Task: estimate the HSE06 hybrid DFT result for YBi3O4Se2 (Amm2, #38) (-0.5% equibiaxial strain in (001)).
Answer: calculated smallest direct gap 2.596 eV

Task: estimate the HSE06+D3 result for Al2PbBr6 (R3) (on the lattice of Ga2PbBr6).
Answer: calculated smallest direct gap 3.471 eV

Q: What does HSE06 hybrid DFT give for YAgSe2 (P3m1, #156)?
A: The calculated smallest direct gap is 2.665 eV.

Q: What does BLYP give for Na2Pd3O4 (Immm, #71) ([001] axis strained uniaxially by +1%)?
A: The calculated smallest direct gap is 0.202 eV.

Q: What does GW (G0W0 from r2SCAN) give for Sr2PtSe (R-3m)?
A: The calculated smallest direct gap is 2.027 eV.

Task: estimate the evGW0@r2SCAN result for RbPbTlBr6 (P312) (-0.75% biaxial strain in the (11-20) plane).
Answer: calculated smallest direct gap 3.949 eV

Task: estimate the DFT (PBEsol) result for Ca2CdO3 (Immm, #71).
Answer: calculated smallest direct gap 1.026 eV

Task: estimate the r2SCAN meta-GGA result for CaZn2PI3 (Pm, #6).
Answer: calculated smallest direct gap 2.782 eV

Experiment gives unstrained SnS2 (CdI2 type, P-3m1) a smallest direct gap of 2.88 eV (single crystal, forbidden direct transitions, optical absorption).
Q: What does GW (G0W0 from PBE) give for 4H-SnS2 (+4.5% equibiaxial strain in (0001))?
A: The calculated smallest direct gap is 1.554 eV.

Task: estimate the DFT (PBEsol) result for Y2ScInN4 (Cmmm, #65) (-2.4% equibiaxial strain in (001)).
Answer: calculated smallest direct gap 0.671 eV

Task: estimate the evGW0@r2SCAN result for Na3In2GaO6 (P-31m) (+2% uniaxial strain along [0001]).
Answer: calculated smallest direct gap 4.155 eV

Q: What does HSE06 hybrid DFT give for Hf2TiSiC4 (P3m1)?
A: The calculated smallest direct gap is 1.811 eV and the hole mass (harmonic mean over directions) is 4.782 m_e.